Calculated properties

GGA-PBEsol predicts that a zinc dopant on a silicon site (ZnSi) in Mg3Y3PtSi2 (space group P31m, No. 157) (1-in-12 replacement) has a substitution energy of 1.38 eV.
GGA-PBEsol gives Ag3Zn6Ga2BO12 (space group I222) a formation energy of -1.38 eV/atom.
HSE gives the neutral arsenic vacancy (VAs) (next to 3 Mg and 6 Ru) in MgRuAs (space group P-62m, No. 189) (calculated in a cell of 54 atoms) a density of states within about 0.4 eV of the Fermi level of 0.383 states/eV per atom.
DFT-LDA predicts that PdNiAuIn2 (space group P3m1, No. 156) has a density of states within about 0.4 eV of the Fermi level of 0.473 states/eV per atom.
r²SCAN+SOC predicts that a copper dopant on a silver site (CuAg) in Y2RuAgC (space group P4/mmm, No. 123) (1-in-6 replacement) has a density of states within about 0.4 eV of the Fermi level of 0.438 states/eV per atom.
r²SCAN predicts that BaSrGa4Te8 (space group C222) has a volume of 35.0 Å³/atom.
GGA-PBEsol gives a nanosheet of HfSbS4 a work function of 5.87 eV.
GGA-PBEsol gives a (11-20)-cut slab of PbSnTe2 (thickness ≈ 9 Å, indexed as {110} in the underlying cubic cell, S substituted for the outermost Te) an ionization potential of 4.45 eV.
r²SCAN+rVV10 predicts that a mercury dopant on a gallium site (HgGa) (site 2 of 2) in CdGa4O7 (space group C2/c, No. 15) (1-in-8 replacement) has a net spin moment of the cell of 1 μB and a largest spin moment on one atom of 0.465 μB.
HSE gives the (0001) surface of HfGe2 (space group P6222) (21.0 Å film) (remark: doubtful: it includes the strain energy of another functional's geometry) a surface energy of 1.75 J/m2.
r²SCAN+SOC gives a bromine dopant on a selenium site (BrSe) in Pd3Se2 (space group R3, No. 146) (1-in-14 replacement) (remark: doubtful: it includes the strain energy of another functional's geometry) a substitution energy of 0.84 eV.
MACE-MPA-0 (machine-learned potential) gives a palladium dopant on a copper site (PdCu) in MgPtCuIn (space group F-43m, No. 216) (1-in-8 replacement) a substitution energy of -1.08 eV.
SevenNet-l3i5 (machine-learned potential) predicts that Ti2Cr2C3N (space group R-3m, No. 166) has an elastic constant C44 of 119.6 GPa, a Poisson's ratio (Hill average) of 0.326, a longitudinal speed of sound in a polycrystal of 8.472 km/s, a transverse speed of sound in a polycrystal of 4.306 km/s and an elastic Debye temperature of 686.7 K.
DFT-LDA predicts that a (100)-oriented V7Sn surface (space group I4/mmm, No. 139) (4.3 Å slab) has a density of states within about 0.2 eV of the Fermi level of 1.164 states/eV per atom.
DD-RSH-CAM predicts that YMn3Al2Ga2O12 (space group C2/m, No. 12) (remark: not the ground state) has a largest spin moment on one atom of 3.645 μB.
r²SCAN+SOC gives the neutral germanium vacancy (VGe) (10-fold site) in LaNi6Ge4 (space group P-6m2, No. 187) (calculated in a cell of 33 atoms) a density of states within about 0.4 eV of the Fermi level of 0.597 states/eV per atom.
GGA-PBEsol gives Sc2TeSe (space group P63/mmc, No. 194) an elastic constant C33 of 134.7 GPa, an elastic constant C44 of 73.62 GPa, a Poisson's ratio (Hill average) of 0.271, a longitudinal speed of sound in a polycrystal of 4.998 km/s, a transverse speed of sound in a polycrystal of 2.801 km/s and an elastic Debye temperature of 332.8 K.
GGA-PBEsol gives a (100)-oriented SrMg4Ga2 surface (space group Cmmm, No. 65) (11.3 Å slab) a density of states within about 0.2 eV of the Fermi level of 0.565 states/eV per atom.
HISS predicts that USi (space group Pnma, No. 62) has a density of states within about 0.2 eV of the Fermi level of 0.466 states/eV per atom, a spin polarisation near the Fermi level of -5.55 % and a largest spin moment on one atom of 1.912 μB.
N12 predicts that the (010) surface of TiSnS4 (space group P21/c) (9.2 Å film) has an electron affinity of 4.83 eV.
BEEF-vdW gives a (010)-oriented Zr5TiZn6 surface (space group Cmmm, No. 65) (20.7 Å slab) (remark: doubtful: it includes the strain energy of another functional's geometry) a surface energy of 1.75 J/m2.
GGA-PBEsol gives the neutral silver vacancy (VAg) in AgCuIn2Bi2 (space group F222, No. 22) (calculated in a cell of 36 atoms) a density of states within about 0.4 eV of the Fermi level of 0.399 states/eV per atom.
r²SCAN gives a cobalt dopant on a rhodium site (CoRh) in LaRhSn2 (space group R-3m, No. 166) (1-in-8 replacement) a lattice constant a of 4.480 Å, a lattice constant c of 16.90 Å, a mean distance from the doped site to its 6 nearest neighbours of 2.671 Å and a change in volume per atom of -0.445 %.
MS1 gives a lithium dopant on a zinc site (LiZn) in Nb2ZnAl3 (space group P63/mmc, No. 194) (1-in-6 replacement) (remark: doubtful: it includes the strain energy of another functional's geometry) a substitution energy of 0.15 eV.